Calculated properties

Cs₂Y₂Bi₂S (I4/mmm)
functional: r2SCAN+rVV10
distance between the nearest yttrium and sulfur atoms: 2.64 angstrom
distance between the nearest yttrium and bismuth atoms: 3.34 angstrom
distance between the nearest cesium and sulfur atoms: 3.55 angstrom

Bi₃IrO₇ (P1̄)
functional: DFT-r2SCAN
elastic stiffness constant C44: 54.9 GPa
elastic stiffness constant C55: 60.5 GPa
elastic stiffness constant C66: 47.9 GPa
elastic stiffness constant C14: 7.6 GPa
elastic stiffness constant C15: 2.4 GPa
elastic stiffness constant C16: -10.9 GPa

Sr₂Zn₅Al (Cmcm)
functional: DFT-r2SCAN
ε_2^inter(0.5 eV): 112
ε_2^inter(0.75 eV): 64
ε_2^inter(1 eV): 45
ε_2^inter(1.25 eV): 25
ε_2^inter(1.5 eV): 18
ε_2^inter(2 eV): 16

MAB phase Mo₂AlB₂
functional: DFT-r2SCAN
mean atoms-in-molecules (AIM) charge on Mo: 0.11 e
mean atoms-in-molecules (AIM) charge on Al: 1.71 e
mean atoms-in-molecules (AIM) charge on B: -0.97 e